r2SCAN meta-GGA run on PbSn (I-4m2) finished: V/N = 30.0 Å³ per atom